First-principles data

amorphous Ga-Zn-O with Ga:Zn = 1:1, O atom (neighbours Ga at 1.80 Å (which has 4 O), Zn at 1.94 Å (5 O), Zn at 1.96 Å (4 O)), pristine, quenched model 2, 1 eV broadening, energies calibrated against the measured ZnO peak / r2SCAN with half a core hole (remark: such values missed their lab check; a learned potential made the glass) / onset of the O K-edge absorption (where the cross-section reaches 0.25 Mb): 532.04 eV / centroid of the O K-edge absorption (over 528 to 548 eV): 539.12 eV / peak energy of the O K-edge absorption (1st of 3 peaks): 536.0 eV / peak energy of the O K-edge absorption (2nd of 3 peaks): 539.5 eV / peak energy of the O K-edge absorption (3rd of 3 peaks): 542.2 eV